According to DFT (r2SCAN), In4AlGa5As8Bi2 in C2 (+1.5% shear strain between [010] and [100]) has an energy relative to the unstrained cell of 0.778 meV/atom and a shear stress of 0.620 GPa.